DFT results

When 50 cat% Zr-doped t-HfO2 (P42/nmc) with dopants filling, one after another, neighboring cation layers normal to the polar-phase a axis (no applied stress or strain, modeled with a Hf16Zr16O64 cell) is calculated with hybrid DFT (HSE06), the smallest pseudocubic lattice constant is 5.066 angstrom, the median of the three pseudocubic lattice parameters is 5.066 angstrom and the longest pseudocubic axis is 5.194 angstrom.
When the gas-phase dissociative ionization e⁻ + HfCl2(OtBu) → HfCl2⁺ + OtBu + 2 e⁻ is calculated with B2GP-PLYP-D3(BJ)//ωB97X-D3(BJ) (remark: not checked against measurements), the thermodynamic threshold (T = 0 K) is 13.02 eV.
When interstitial Cr in AlSb (F-43m) is calculated with r2SCAN+rVV10 with HSE06 band edges (remark: a lower state may be missing; the guest may have taken a host atom's site; a further charge may be stable), the lowest stable net charge is -1 e.
We ran hybrid DFT (HSE06) on O vacancy near the amorphous HfO2/amorphous Al2O3 interface (layer: amorphous HfO2, distance from interface 2: 5.2 Å, bonded atoms: 4 Hf) (remark: one site in one model; a metastable level; a lower structure may be missing; this method missed its lab check) and found that its E(+2/+1) − EV, with EV of amorphous HfO2 is 3.94 eV, its conduction band minimum of amorphous HfO2 minus the (+2/+1) charge transition level is 1.62 eV, its E(+2/+1) − EV, with EV of amorphous Al2O3 is 3.67 eV and its conduction band minimum of amorphous Al2O3 minus the (+2/+1) charge transition level is 1.77 eV.
When the Ag-substituted Σ5 (310)[001] STGB (Al site) of CsCl-type RuAl (boundary loaded with 3.55 solute atoms per nm²) is calculated with r2SCAN + Landauer transport (remark: this method missed its lab check on pure metals' clean boundaries; the functionals differ widely on the added resistance; may not be converged), the solute-induced increase in specific grain boundary resistance is 0.19 fΩ m², the resistance–area product (RA) is 2.59 fΩ m², the ⟨R⟩, average electron reflection probability is 77.2 % and the areal Landauer conductance is 0.2984 ×10¹⁵ S/m².
We ran DD-r2SCAN on a Rh dopant on a Si site in β-Si3N4 (total spin moment of 1 μB in the -2 charge state and 0 μB in the -3 charge state, with a metastable structure in the -2 charge state) (remark: one charge is never the lowest (negative U); the spin is unsure; a lower electronic state was found; such values missed their lab check) and found that its Franck–Condon shift dFC in charge state -2, from the geometry of charge state -3 is 1.92 eV and its Franck–Condon shift dFC in charge state -3, from the geometry of charge state -2 is 1.25 eV.
When a Na dopant on a Mo site in rhombohedral MoS2 is calculated with G0W0 from r2SCAN + r2SCAN+rVV10 relaxation energies (remark: a charge may not be stable; an unsure finite-size correction; not converged with the cell's size; not checked against measurements), the charge-state transition level (3−/2−) referenced to the VBM is 1.43 eV.
When the Σ29 symmetric tilt GB with boundary plane (730) and rotation axis [001] in face-centred cubic Al is calculated with RPBE (remark: the same calculation in r2SCAN missed its lab check), the EGB is 0.537 J/m^2.
When a substitutional As dopant in Ge (net charge +1 e) is calculated with DFT (r2SCAN), the off-center displacement of As is 0.00 angstrom.
When intact adsorbed aniline on amorphous SiO2 bearing 4.1 silicon-bound CH3 groups per square nanometer (surface concentration Γ = 0.69 nm⁻²) is calculated with r2SCAN on r2SCAN+rVV10 geometries (remark: one small patch, and a learned potential made the glass), the change in vacuum level on adsorption (after minus before) is 0.19 eV.
We ran DFT (r2SCAN) on the hcp Ru(0001) / AlAu2-terminated P21/m AuAl(101) junction (sequence from the lowest layer up, 10:2 near-coincidence of surface cells, strains within 2.7%, 8° rotation between one crystal's close-packed rows and the next's) (remark: an idealized interface) and found that its interlayer distance, lower Ru to upper AuAl is 2.34 angstrom, its shortest cross-interface Ru-Al distance, bottom Ru to top AuAl is 2.53 angstrom and its shortest cross-interface Ru-Au distance, bottom Ru to top AuAl is 2.69 angstrom.
When an Al dopant on a Ga site in alpha-Ga2O3 is calculated with DFT (r2SCAN), the number of unpaired spins in charge state +1 is 1 and the number of unpaired spins in charge state 0 is 0.0.
We ran hybrid DFT (HSE06) on substitutional N at the O site in amorphous InGaZnO4 (original local environment of the O site: 1 Ga at 1.85 Å, 1 Zn at 2.05 Å, 2 In at 2.16 and 2.55 Å) (remark: a learned potential made the glass; not checked against measurements, and a related check on crystals missed; one site in one model) and found that its charge-state transition level (−/+) referenced to the VBM is 1.55 eV.
We ran DFT (r2SCAN) on an O atom (bonded to 3 In; 1.91 Å from the defect) at interstitial H (charge +1; as a hydroxyl; nearest metals In at 2.3 Å, In at 2.5 Å, In at 2.6 Å, Ga at 2.6 Å and In at 3.2 Å) in a-InGaZnO (In:Ga:Zn = 5:1:3) (remark: not checked against measurements; a learned potential made the glass; without the cell's charged background, about 0.2 eV higher per unit of positive charge; with the core hole its sign may differ) and found that its initial-state contribution to the O 1s binding energy shift from the average over O atoms in the defect-free film is -0.21 eV and its defect-induced initial-state shift in the O 1s binding energy of the same atom is 0.40 eV.
We ran hybrid DFT (HSE06) on P on Si's site next to interstitial H in zinc-blende SiGe (F-43m) (an ordered alloy, charge +1, spin 1/2, about C3v symmetry, nucleus: Si with 4 Ge at 2.38 to 2.40 Å, 6.57 Å from the atom with the most spin, mean of 3 alike) (remark: this charge is never the stable one; rough, as it's sensitive to the k-mesh; the isotropic part lacks core polarization) and found that its eigenvalue of A(²⁹Si) closest to zero is -9.90 MHz, its intermediate-magnitude principal value of the ²⁹Si hyperfine tensor is -10.6 MHz and its ²⁹Si HF tensor principal value Aii (largest in magnitude) is -11.1 MHz.
When an interstitial Y atom in Si (charge 0, spin 3/2, about Td symmetry, nucleus: Si with 4 Si at 2.35 Å, 9.73 Å from the atom with the most spin, mean of 12 alike) is calculated with hybrid DFT (HSE06) (remark: the ground state is unsure; probably depends on the cell's size), the site spin magnetisation (Voronoi-cell integration) is 0.004 electrons and the atomic s spin population ρs (PAW sphere) is 0.001 electrons.
When ullmannite-type PdSbS (P213, no. 198) (after r2SCAN structural relaxation) is calculated with r2SCAN with spin–orbit coupling, the Sharvin conductance per unit area through the (001) plane is 0.220 ×10¹⁵ S/m², the Sharvin conductance per unit area through the (110) plane is 0.215 ×10¹⁵ S/m² and the Sharvin conductance per unit area through the (111) plane is 0.214 ×10¹⁵ S/m².
When the reaction O-H* + SiH(NMe2)3 → O-SiH(NMe2)2* + HNMe2 (first ligand exchange) on hydroxylated bixbyite In2O3(111), with 3.4 bridging OH per nm² (1.78 nm² cell) is calculated with RPBE//r2SCAN+rVV10 (remark: not checked against measurements), the E_ads of the unreacted molecule (negative = bound) is 0.57 eV, the reaction energy ΔE, separated reactants → separated products is -0.29 eV, the reaction energy from separated reactants to separated products, best site found is -0.45 eV, the ΔE_rxn from the separated reactants to the adsorbed products, prior to desorption is -0.09 eV and the energy required to desorb the gaseous product is -0.19 eV.
We ran transition-state theory on ωB97M-V//r2SCAN+rVV10 on the reaction [C4H9S]* + Hf(NMe2)4 → NMe2* + [C4H9S]Hf(NMe2)3 (Hf(NMe2)4 = tetrakis(dimethylamido)hafnium) at a full inhibitor layer of butanethiol (bound by BuSH + OH* → C4H9S* + H2O; 3.3 per nm²) on amorphous HfO2 with 6.7 OH per nm² (1.19 nm² cell, gas at 10 Pa) (remark: not checked against measurements; from a constrained structure, not a true saddle; one patch of a glass that a learned potential made; with estimated vibrations) and found that its base-10 logarithm of the unimolecular rate constant from the adsorbed state in s⁻¹ at 250 °C is -0.6.
We ran ωB97M-V//ωB97X-D3(BJ) on the gas-phase dissociative ionization e⁻ + AsH(SiH3) → As(SiH3) + H⁺ + 2 e⁻ (remark: not checked against measurements) and found that its thermodynamic threshold (T = 0 K) is 16.37 eV.
We ran r2SCAN+rVV10 on the reaction Ge-O + H2 → Ge-H + H-O of one molecule with one Ge-O bond in GeO2 glass (at one typical 1.74 Å bond of the attacked GeO4 unit, leaving O shared by 2 Ge with a bond angle of 126°, product-state values) (remark: a learned potential made the glass; reducing the cations instead may be far more favourable) and found that its d(Ge–O) between the attacked and leaving atoms is 2.65 angstrom, its r(Ge_attacked–H_mol) for the molecule's attacking atom is 1.50 angstrom, its H(attacking)–H(transferred) distance is 3.31 angstrom and its r(leaving O···transferred H) is 0.98 angstrom.
When C adatom overlayer on Si-terminated WSi2(112) (tetragonal phase) (periodic surface cell of 1.24 square nanometres) is calculated with rev-vdW-DF2 (remark: not checked against measurements), the mean reaction energy per adsorbate for forming the adlayer from CH4(g) and H2(g), at 0.8 nm⁻² is 2.14 eV.
When the recoil ejection of Cu from the surface of initially bare Cu(111), then modified (added F: 1.5 per nm²) (kick along the outward normal to the Cu atom, which has 9 Cu-Cu and 1 Cu-F bonds to the surface and lies 1.40 Å below the highest atom, 0.66 nm² cell at 0 K, one trajectory after a recoil of 5.706 eV) is calculated with r2SCAN molecular dynamics (remark: may be off, as the trajectory didn't conserve energy well), the F_restoring on Cu at t = 121.97 fs is 0.84 eV/Å and the F_restoring on Cu at t = 154.66 fs is 0.40 eV/Å.
We ran r2SCAN+rVV10 on SiH3 on the Ru(0001) surface covered by one monolayer of H occupying fcc threefold hollows (undissociated, 0.99 molecules/nm²) (remark: a bond of the surface opens) and found that its length of the shortest adsorbate-to-surface Si-Ru bond is 2.42 angstrom, its length of the shortest adsorbate-to-surface Si-H bond is 1.71 angstrom, its length of the shortest adsorbate-to-surface H-Ru bond is 1.67 angstrom and its maximum adsorption-induced Si–H bond length change is 0.222 angstrom.
We ran RPBE ΔSCF on r2SCAN+rVV10 geometries on a C atom (bonded to 3 H and N; one of 8 alike) of intact adsorbed Sn(NMe2)4 on clean CoSi2(111) surface with Si–Co–Si trilayer termination (surface concentration Γ = 0.91 nm⁻²) (remark: not checked against measurements; partly dissociated, with a bond stretched by over 18%; at best metastable, as a reacted form is lower) and found that its C 1s binding energy shift with respect to C bound to 3 H and one N in gas-phase TDMASn after adding the work function of the adsorbate-free surface is -0.49 eV.
When calcium replacing gallium at the intrinsic stacking fault on the (111) plane in GaP (F-43m, no. 216) (charge state -1, relative to its bulk site on the lower-energy side of the polar fault) is calculated with r2SCAN (VASP) (remark: not checked against measurements; uncertain by about 0.005 eV from the potential step across the fault), the site energy at 0.4 Å from the fault center toward the cation face (hexagonal stacking) is -0.196 eV, the relative energy of the site in a hexagonally stacked layer 2.8 Å from the fault centre towards the anion-terminated face is -0.051 eV, the relative energy of the site with local cubic stacking 3.6 Å from the fault midplane on the cation-face side is -0.134 eV, the relative defect energy ΔE at a cubic (k) site 5.9 Å from the fault mid-plane towards the anion-polar face is 0.018 eV and the relative energy of the site with local cubic stacking 9.9 Å from the fault midplane on the cation-face side is -0.002 eV.
We ran harmonic transition-state theory on rev-vdW-DF2 on the reaction N2H4* → NH2NH* + H* on Mo(111) (remark: this method missed its lab check on barriers) and found that its log10(kf/s⁻¹) at 200 °C is 9.6, its log10(kf/s⁻¹) at 300 °C is 10.2, its log10(kf/s⁻¹) at 400 °C is 10.6, its log10 kb (s⁻¹ per site, unit coverages) at 300 °C is -1.1 and its log₁₀ of the surface reaction probability per collision from the gas phase at 300 °C is 0.0.
We ran optB88-vdW//rev-vdW-DF2 on AlHI2 adsorbed on the Al/Co-terminated CoAl(110) surface (remark: the same calculation in rev-vdW-DF2 missed its lab check; an adsorbate has partly split; some starts fell apart, so it may be short-lived) and found that its Ead (negative = bound) is -3.26 eV and its formation energy E_f with respect to solid aluminum and gaseous HI and H2 is -4.90 eV.
We ran PBE0-D3(BJ) on gaseous MoF5(OiPr) and found that its molecular dipole moment is 5.60 D, its orbital energy of the HOMO is -10.07 eV, its theoretical HOMO–LUMO gap is 5.59 eV, its E_ZPE is 290.7 kJ mol⁻¹, its standard molar entropy at 298 K is 467 J/(mol K) and its calculated harmonic wavenumber of the strongest IR absorption band is 711 cm⁻¹.
When an O atom (bonded to 4 In; 3.88 Å from the defect) at an O vacancy holding two H (charge +2; as one H on metal and a hydroxyl; the missing O was bonded to 2 In and 2 Zn; nearest metals In at 2.0 Å, Zn at 2.1 Å, In at 2.7 Å, Zn at 3.3 Å and Zn at 3.4 Å) in amorphous In-Zn mixed oxide with a molar In-to-Zn ratio of 2:1 is calculated with LAK on r2SCAN geometries (remark: such values missed their lab check; a learned potential made the glass; the sign means little, as η is near 1), the C_Q (e²qQ/h) of ¹⁷O is -1.97 MHz.
We ran BEEF-vdW on rev-vdW-DF2 geometries on an ordered monolayer of the carboxylic acid C9H18O2 (R-COOH → RCOO* + ½ H2, R = octyl) on adsorbate-free Ta(110) surface (packing density 3.72 molecules/nm², 2 per supercell) (remark: this kind of calculation missed its lab check; such changes were mostly too negative; a carboxylate has bent over, and binds through its carbon too) and found that its ΔΦ is -1.25 eV.
We ran PBE0-D3(BJ)/SMD//B3LYP-D4 with no outer waters on the aqueous conversion of [Co(C2H7NO)(OH)(H2O)3]⁺ (octahedral, quartet, ligand bound by 1 alcohol OH and 1 amine N, protonated at coordinated alcohol O) to [Co(C2H7NO)(OH)(H2O)2]⁺ (trigonal bipyramidal, quartet, ligand bound by 1 alcohol OH and 1 amine N, protonated at coordinated alcohol O) (balanced by liquid water; ligand, in any protonation state: ethanolamine) (remark: not checked against measurements) and found that its Gibbs energy change under standard-state conditions at 25 °C is -4.5 kJ mol⁻¹.